Simulation summary

ThPt₃Si in I4mm by r2SCAN => principal component of the electric field gradient at the thorium site 3.74 ×10²¹ V/m², Th quadrupolar coupling constant C_Q (absolute value) 281 MHz, highest Th NQR frequency 84.3 MHz
NiIr2 in I4/mmm by r2SCAN => principal component of the electric field gradient at the iridium site 3.41 ×10²¹ V/m², η of the EFG at Ir 0.00
Dy₃Al₂ in P4₂/mnm by r2SCAN => principal component of the electric field gradient at the aluminum site 1.36 ×10²¹ V/m², η of the EFG at Al 0.67, Al quadrupolar coupling constant C_Q (absolute value) 4.84 MHz, highest Al NQR frequency 1.35 MHz
MgZrAu₂Zn₂ in P3̄m1 by r2SCAN => principal component of the electric field gradient at the gold site 31.1 ×10²¹ V/m², η of the EFG at Au 0.00, Au quadrupolar coupling constant C_Q (absolute value) 412 MHz, highest Au NQR frequency 206 MHz
KHgAsSe₃ in P2₁/m by r2SCAN+rVV10 => principal component of the electric field gradient at the mercury site 18.8 ×10²¹ V/m², η of the EFG at Hg 0.73
YAuGa₆ in P4/mmm by r2SCAN => principal component of the electric field gradient at the gold site 10.2 ×10²¹ V/m², η of the EFG at Au 0.00, Au quadrupolar coupling constant C_Q (absolute value) 135 MHz, highest Au NQR frequency 67.3 MHz
Fe3Pd6Au in P21/m by r2SCAN => principal component of the electric field gradient at the gold site 5.21 ×10²¹ V/m², η of the EFG at Au 0.03, Au quadrupolar coupling constant C_Q (absolute value) 69.0 MHz, highest Au NQR frequency 34.5 MHz
Y3Mg3RhPt2 in P-62m by r2SCAN => principal component of the electric field gradient at the platinum site 16.1 ×10²¹ V/m², η of the EFG at Pt 0.00